Simulation summary

Within r2SCAN+U, the (011) surface of LuV2O6 (space group P-1) (ending in O over O, O and V) is found to have a V magnetic moment (topmost sites, within atomic spheres) of 0.01 μ_B.

Within r2SCAN with HSE06 band edges, the Se self-interstitial in Zn<sub>3</sub>SeS<sub>2</sub> (space group Cc) (defect formation energy minimized over growth conditions) is found to have a defect formation energy at mid-gap of 2.90 eV.

Within r2SCAN, the F-vacancy pair (F<sub>O</sub>–Va<sub>O</sub>) in alpha-aluminium oxide (space group R-3c) (remark: F_O–v_O(-2) has rearranged away from the named sites) is found to have an E<sub>bind</sub> (positive means attraction) for F<sub>O</sub><sup>-</sup> + Va<sub>O</sub><sup>-</sup> ⇌ (F<sub>O</sub>-Va<sub>O</sub>)<sup>2-</sup> of 1.29 eV.

Within r2SCAN, the (100) facet of CoCaN (space group P4<sub>2</sub>/mmc) (outermost layer Ca<sub>2</sub>N, subsurface Co<sub>2</sub>N, from the bulk band edges) is found to have an EA of 2.81 eV.

The (100) facet of WO<sub>5</sub>P (space group Pna2<sub>1</sub>) (outermost layer O, subsurface P, from the bulk band edges) was studied in HSE06, where its VBM depth below vacuum equals 7.96 eV.

A vacant P site in wurtzite gallium(III) phosphide (space group P6<sub>3</sub>mc) (defect formation energy minimized over growth conditions) was studied in r2SCAN with HSE06 band edges (remark: further charges may be stable), where its defect formation energy at mid-gap equals 2.85 eV.

Within r2SCAN+rVV10, Pb<sub>2</sub>Na<sub>2</sub>O<sub>3</sub> (space group C2/m) is found to have an exfoliation energy normalised by in-plane area of 18.4 meV/Å^2, an exfoliation energy of 49 meV/atom and an exfoliation energy from a more stable stacking of 20.7 meV/Å^2.

Within r2SCAN+rVV10, the (010) facet of C<sub>10</sub>H<sub>12</sub>Br<sub>4</sub>N<sub>2</sub>Pb (space group C2/m) (outermost layer 2 H, subsurface 2 C, C<sub>2</sub>H<sub>2</sub>, 2 C and N<sub>2</sub>H<sub>2</sub>Br<sub>2</sub>) is found to have an unoccupied surface-state depth (E<sub>c</sub> − E<sub>ss</sub>) of 0.19 eV and an average surface stress (f<sub>xx</sub> + f<sub>yy</sub>)/2 (positive in tension) of 0.3 N/m.

Within r2SCAN, the (10-11) facet of SrLiP (space group P6<sub>3</sub>/mmc) (outermost layer a half layer of Sr, subsurface Li, from the bulk band edges) is found to have a VBM depth below vacuum of 2.44 eV.

Within r2SCAN, the (11-20) facet of rubidium hexafluoroantimonate (RbSbF<sub>6</sub>) (space group R-3) (outermost layer F, subsurface F and F, from the bulk band edges) is found to have a VBM depth below vacuum of 10.35 eV.

A dilute As impurity in A15-type V<sub>3</sub>Ge was studied in r2SCAN (remark: it replaces Ge), where its dissolution enthalpy under solute-saturated conditions equals 0.01 eV and its solute relaxation volume equals -0.9 Å³ per solute atom.

Within r2SCAN, Ta<sub>5</sub>Ge<sub>3</sub> (space group I4/mcm) is found to have a formation energy per atom of -0.40 eV atom⁻¹.

Zn vacancy in RbZn2(BO3)Cl2 (space group R32) was studied in r2SCAN with HSE06 band edges, where its ε(2−/−) − E<sub>v</sub> equals 2.76 eV and its E<sub>c</sub> − ε(2−/−) equals 2.85 eV.

The (100) facet of orthorhombic CoMnSi (outermost layer Mn, subsurface Co) was studied in r2SCAN, where its E<sub>vac</sub> − E<sub>F</sub> equals 3.87 eV.

The (201) facet of selenium(IV) oxide (SeO<sub>2</sub>) (space group P4<sub>2</sub>/mbc) (outermost layer O, subsurface Se, from the bulk band edges) was studied in r2SCAN+rVV10, where its EA equals 3.66 eV.

Within HSE06, the (100) facet of Al<sub>3</sub>LaCaO<sub>7</sub> (space group P2<sub>1</sub>) (outermost layer Ca, subsurface a half layer of La and 2 O, from the bulk band edges) is found to have an EA of -1.75 eV.

Within r2SCAN+U+rVV10, FeOHCl (space group P2<sub>1</sub>/c) is found to have an energy above the convex hull of 0.0 meV/atom and a mass per unit volume of 3.26 g/cm3.

Within r2SCAN, the (110) facet of AlCo<sub>2</sub>Ta<sub>2</sub>Sb (space group I-42d) (outermost layer AlCo2Ta2Sb, subsurface AlCo2Ta2Sb) is found to have a calculated E<sub>g</sub>(surface) of 0.00 eV.

Within PBE0, the Sr-Ti pair (Sr<sub>Hf</sub>–Ti<sub>Hf</sub>) in ferroelectric orthorhombic hafnium dioxide (remark: the host may rearrange around Sr_Hf–Ti_Hf(+1); the host may rearrange around Sr_Hf–Ti_Hf(0)) is found to have an ε(0/+) − E<sub>v</sub> of 1.03 eV.

The N-N pair (N<sub>O</sub>–N<sub>O</sub>) in bixbyite scandium(III) oxide was studied in HSE06, where its E<sub>bind</sub> (positive means attraction) for Fermi level in the middle of the gap equals 0.70 eV, its E<sub>bind</sub> (positive means attraction) for Fermi level at the conduction band minimum equals -0.26 eV and its E<sub>bind</sub> (positive means attraction) for neutral pair from neutral constituents equals 1.59 eV.

Diffusion of interstitial F in wurtzite beryllia (1- charge state) was studied in RPA+ on HSE06's orbitals (remark: this method missed its lab check), where its hopping barrier within the (0 0 1) plane equals 0.60 eV.

Within DD-RSH-CAM, Se on the Zn site in SnZn<sub>2</sub>Se<sub>4</sub> (space group I-4) (Wyckoff 2c, x = 0, y = 0.5, z = 0.25) is found to have an ε(2−/−) − E<sub>v</sub> of 1.84 eV and an E<sub>c</sub> − ε(2−/−) of 0.30 eV.

Within r2SCAN+rVV10 with HSE06 band edges, O replacing As in In<sub>2</sub>CdGeAs<sub>4</sub> (space group I-42m) is found to have an ε(0/+) − E<sub>v</sub> of 0.46 eV and an E<sub>c</sub> − ε(0/+) of 0.00 eV.

A vacant F site in Ag<sub>2</sub>SrBaTe<sub>2</sub>F<sub>2</sub> (space group P4mm) was studied in r2SCAN with HSE06 band edges, where its ε(0/+) − E<sub>v</sub> equals 1.48 eV and its E<sub>c</sub> − ε(0/+) equals 0.81 eV.